Computed values

surface reaction Rh(CH2CHCH2)3_ads → Rh(CH2CHCH2)2(CH2CHCH)_ads + H_ads on Rh(211) with 7.3 × 10¹⁴ cm⁻² of preadsorbed CO, slab area 1.78 × 10⁻¹⁴ cm² per cell by harmonic transition-state theory on rev-vdW-DF2 (remark: this method missed its lab check on clean surfaces' barriers; an adsorbed state may be short-lived; the barrier may be too high, as the path starts above the reactants' lowest state; may be too fast, as any rise to the separated fragments isn't counted) => log10(k1/s⁻¹), forward step, T = 200 °C 5.0, log10(k1/s⁻¹), forward step, T = 300 °C 6.3, log10(k1/s⁻¹), forward step, T = 400 °C 7.2